an isolated pair of neutral Al and Fe atoms, lowest electronic state found, relative to the separate atoms by scalar-relativistic MP2 (remark: not checked against measurements) -> interaction energy at a separation of 0.45 Å 926.1 eV, interaction energy at a separation of 0.5 Å 682.3 eV, interaction energy at a separation of 0.6 Å 396.1 eV, interaction energy at a separation of 0.7 Å 245.4 eV, interaction energy at a separation of 0.8 Å 151.1 eV, interaction energy at a separation of 0.9 Å 90.74 eV
neutral Pt atom interacting with a neutral Hg atom in vacuum, lowest electronic state found, relative to the separate atoms by scalar-relativistic CCSD(T) (remark: not checked against measurements) -> interaction energy at a separation of 0.45 Å 8158.6 eV, interaction energy at a separation of 0.9 Å 582.0 eV, interaction energy at a separation of 1 Å 363.7 eV, interaction energy at a separation of 1.1 Å 233.9 eV
an isolated pair of neutral Mg and Al atoms, lowest electronic state found, relative to the separate atoms by scalar-relativistic LDA (remark: not checked against measurements) -> interaction energy at a separation of 1.4 Å 11.91 eV, interaction energy at a separation of 1.5 Å 8.932 eV, interaction energy at a separation of 1.6 Å 6.631 eV, interaction energy at a separation of 1.8 Å 3.496 eV, interaction energy at a separation of 2 Å 1.475 eV, interaction energy at a separation of 2.2 Å 0.245 eV
neutral Ne atom interacting with a neutral Si atom in vacuum, lowest electronic state found, relative to the separate atoms by scalar-relativistic MP2 (remark: not checked against measurements) -> interaction energy at a separation of 1.4 Å 5.225 eV, interaction energy at a separation of 1.5 Å 3.625 eV, interaction energy at a separation of 1.6 Å 2.570 eV, interaction energy at a separation of 1.8 Å 1.339 eV, interaction energy at a separation of 2 Å 0.701 eV, interaction energy at a separation of 2.2 Å 0.354 eV
neutral Ar atom interacting with a neutral Co atom in vacuum, lowest electronic state found, relative to the separate atoms by scalar-relativistic PBE0 (remark: not checked against measurements) -> interaction energy at a separation of 0.2 Å 9212.5 eV, interaction energy at a separation of 0.25 Å 5752.8 eV, interaction energy at a separation of 0.3 Å 3739.0 eV, interaction energy at a separation of 0.35 Å 2503.1 eV, interaction energy at a separation of 0.4 Å 1738.8 eV, interaction energy at a separation of 0.45 Å 1254.1 eV
an isolated pair of neutral Ti and Rb atoms, lowest electronic state found, relative to the separate atoms by scalar-relativistic r2SCAN (remark: not checked against measurements) -> interaction energy at a separation of 0.25 Å 8669.5 eV, interaction energy at a separation of 0.3 Å 5693.9 eV, interaction energy at a separation of 0.35 Å 3961.8 eV, interaction energy at a separation of 0.4 Å 2718.9 eV, interaction energy at a separation of 0.45 Å 1918.7 eV, interaction energy at a separation of 0.5 Å 1400.6 eV
an isolated pair of neutral P and Fe atoms, lowest electronic state found, relative to the separate atoms by scalar-relativistic CCSD(T) (remark: not checked against measurements; less sure, as one determinant describes the pair poorly) -> interaction energy at a separation of 2 Å -1.318 eV
neutral Sc atom interacting with a neutral Kr atom in vacuum, lowest electronic state found, relative to the separate atoms by scalar-relativistic LDA (remark: not checked against measurements) -> interaction energy at a separation of 1.2 Å 60.87 eV, interaction energy at a separation of 1.3 Å 41.63 eV, interaction energy at a separation of 1.4 Å 28.65 eV, interaction energy at a separation of 1.5 Å 19.70 eV, interaction energy at a separation of 1.6 Å 13.46 eV, interaction energy at a separation of 1.8 Å 6.127 eV
neutral Ca atom interacting with a neutral As atom in vacuum, lowest electronic state found, relative to the separate atoms by scalar-relativistic r2SCAN (remark: not checked against measurements) -> interaction energy at a separation of 0.5 Å 1210.1 eV, interaction energy at a separation of 0.6 Å 666.0 eV, interaction energy at a separation of 0.7 Å 402.5 eV, interaction energy at a separation of 0.8 Å 259.5 eV, interaction energy at a separation of 0.9 Å 171.0 eV, interaction energy at a separation of 1 Å 112.7 eV
neutral Rb atom interacting with a neutral Tc atom in vacuum, lowest electronic state found, relative to the separate atoms by scalar-relativistic CCSD(T) (remark: not checked against measurements; less sure, as one determinant describes the pair poorly) -> interaction energy at a separation of 2.4 Å 0.684 eV, interaction energy at a separation of 2.6 Å 0.096 eV, interaction energy at a separation of 2.8 Å -0.260 eV
neutral Ne atom interacting with a neutral Tl atom in vacuum, lowest electronic state found, relative to the separate atoms by scalar-relativistic r2SCAN (remark: not checked against measurements; lacks spin-orbit coupling, which matters here) -> interaction energy at a separation of 2.6 Å 0.120 eV, interaction energy at a separation of 2.8 Å 0.035 eV, interaction energy at a separation of 3 Å -0.001 eV
neutral Co atom interacting with a neutral Au atom in vacuum, lowest electronic state found, relative to the separate atoms by scalar-relativistic PBE0 (remark: not checked against measurements) -> interaction energy at a separation of 1.4 Å 26.09 eV, interaction energy at a separation of 1.5 Å 16.11 eV, interaction energy at a separation of 1.6 Å 9.648 eV, interaction energy at a separation of 1.8 Å 2.458 eV, interaction energy at a separation of 2 Å -0.613 eV, interaction energy at a separation of 2.2 Å -1.716 eV
an isolated pair of neutral Xe and Tl atoms, lowest electronic state found, relative to the separate atoms by scalar-relativistic MP2 (remark: not checked against measurements; lacks spin-orbit coupling, which matters here) -> interaction energy at a separation of 3.25 Å 0.035 eV, interaction energy at a separation of 3.5 Å -0.044 eV
neutral V atom interacting with a neutral Rb atom in vacuum, lowest electronic state found, relative to the separate atoms by scalar-relativistic PBE0 (remark: not checked against measurements) -> interaction energy at a separation of 0.25 Å 8973.0 eV, interaction energy at a separation of 0.3 Å 5902.2 eV, interaction energy at a separation of 0.35 Å 4068.9 eV, interaction energy at a separation of 0.4 Å 2780.2 eV, interaction energy at a separation of 0.45 Å 1965.4 eV, interaction energy at a separation of 0.5 Å 1438.3 eV
an isolated pair of neutral Ne and Bi atoms, lowest electronic state found, relative to the separate atoms by scalar-relativistic PBE0 (remark: not checked against measurements; lacks spin-orbit coupling, which matters here) -> interaction energy at a separation of 0.9 Å 173.1 eV, interaction energy at a separation of 1 Å 111.4 eV, interaction energy at a separation of 1.1 Å 71.23 eV, interaction energy at a separation of 1.2 Å 45.83 eV, interaction energy at a separation of 1.3 Å 29.84 eV, interaction energy at a separation of 1.4 Å 19.73 eV
neutral H atom interacting with a neutral Pd atom in vacuum, lowest electronic state found, relative to the separate atoms by scalar-relativistic LDA (remark: not checked against measurements) -> interaction energy at a separation of 1.2 Å -1.625 eV, interaction energy at a separation of 1.3 Å -2.517 eV
neutral Te atom interacting with a neutral Hg atom in vacuum, lowest electronic state found, relative to the separate atoms by scalar-relativistic PBE0 (remark: not checked against measurements) -> interaction energy at a separation of 0.9 Å 557.0 eV, interaction energy at a separation of 1 Å 354.0 eV, interaction energy at a separation of 1.1 Å 225.5 eV, interaction energy at a separation of 1.2 Å 144.4 eV, interaction energy at a separation of 1.3 Å 93.14 eV, interaction energy at a separation of 1.4 Å 60.39 eV
neutral C atom interacting with a neutral O atom in vacuum, lowest electronic state found, relative to the separate atoms by scalar-relativistic PBE0 (remark: not checked against measurements) -> interaction energy at a separation of 0.6 Å 62.92 eV, interaction energy at a separation of 0.7 Å 23.96 eV, interaction energy at a separation of 0.8 Å 4.037 eV, interaction energy at a separation of 0.9 Å -5.637 eV, interaction energy at a separation of 1 Å -9.805 eV
neutral Ga atom interacting with a neutral Ag atom in vacuum, lowest electronic state found, relative to the separate atoms by scalar-relativistic CCSD(T) (remark: not checked against measurements) -> interaction energy at a separation of 1.3 Å 40.08 eV, interaction energy at a separation of 1.4 Å 24.75 eV, interaction energy at a separation of 1.5 Å 15.02 eV, interaction energy at a separation of 1.6 Å 8.790 eV, interaction energy at a separation of 1.8 Å 2.176 eV, interaction energy at a separation of 2 Å -0.568 eV
neutral Be atom interacting with a neutral Mg atom in vacuum, lowest electronic state found, relative to the separate atoms by scalar-relativistic MP2 (remark: not checked against measurements; less sure, as one determinant describes the pair poorly) -> interaction energy at a separation of 0.8 Å 41.28 eV, interaction energy at a separation of 0.9 Å 28.69 eV, interaction energy at a separation of 1 Å 21.03 eV, interaction energy at a separation of 1.1 Å 16.05 eV, interaction energy at a separation of 1.2 Å 12.57 eV, interaction energy at a separation of 1.3 Å 9.983 eV
an isolated pair of neutral Ba and Au atoms, lowest electronic state found, relative to the separate atoms by scalar-relativistic LDA (remark: not checked against measurements) -> interaction energy at a separation of 1.5 Å 35.95 eV, interaction energy at a separation of 1.6 Å 22.56 eV, interaction energy at a separation of 1.8 Å 7.917 eV, interaction energy at a separation of 2 Å 1.296 eV, interaction energy at a separation of 2.2 Å -1.673 eV, interaction energy at a separation of 2.4 Å -2.977 eV
neutral F atom interacting with a neutral Ti atom in vacuum, lowest electronic state found, relative to the separate atoms by scalar-relativistic r2SCAN (remark: not checked against measurements) -> interaction energy at a separation of 0.4 Å 881.7 eV, interaction energy at a separation of 0.45 Å 646.3 eV, interaction energy at a separation of 0.5 Å 470.1 eV, interaction energy at a separation of 0.6 Å 248.3 eV
an isolated pair of neutral F and Mg atoms, lowest electronic state found, relative to the separate atoms by scalar-relativistic Hartree-Fock (remark: not checked against measurements) -> interaction energy at a separation of 0.1 Å 8219.6 eV, interaction energy at a separation of 0.15 Å 4266.3 eV, interaction energy at a separation of 0.2 Å 2583.1 eV, interaction energy at a separation of 0.25 Å 1681.4 eV, interaction energy at a separation of 0.3 Å 1127.4 eV, interaction energy at a separation of 0.35 Å 772.7 eV
neutral Ge atom interacting with a neutral Rb atom in vacuum, lowest electronic state found, relative to the separate atoms by scalar-relativistic LDA (remark: not checked against measurements) -> interaction energy at a separation of 2.2 Å 0.808 eV, interaction energy at a separation of 2.4 Å -0.456 eV, interaction energy at a separation of 2.6 Å -1.201 eV